Computed values

- ZrNi15Si4 [P4/mmm]: DFT-r2SCAN ε1 at 633 nm -10, imaginary permittivity ε″ at 633 nm 32
- CsCe(CO3)2 [C2/c]: r²SCAN+U atomic volume 15.6 Å³/atom